According to HISS, interstitial H in amorphous In-Sn-Zn oxide (In:Sn:Zn = 4:1:1) (mean over samples) (remark: a learned potential made the glass; the activation energy is too high, to judge by measurements on In-Ga-Zn oxides) has a long-range migration barrier from the lowest-energy site, charge state +1 of 1.46 eV.

According to r2SCAN, the H_i defect in amorphous In-Ga-Sn-Zn oxide (In:Ga:Sn:Zn = 2:1:1:2) (145-atom supercell, sample 2) (remark: a learned potential made the glass; the activation energy is too high, to judge by measurements on In-Ga-Zn oxides) has a long-range migration barrier from the lowest-energy site, charge state +1 of 1.31 eV.

At the r2SCAN level, interstitial H in amorphous SnO2 (156-atom sample no. 4) (remark: a learned potential made the glass; the activation energy is too high, to judge by measurements on In-Ga-Zn oxides) shows a long-range migration barrier from the lowest-energy site, charge state +1 of 1.27 eV.

According to DD-PBE0, V_O in a-In-Ga-Zn-O (In:Ga:Zn = 4:1:1) (174-atom supercell, sample 3) (remark: a learned potential made the glass; not checked against measurements) has a long-range migration barrier from the lowest-energy site, charge state +2 of 1.15 eV.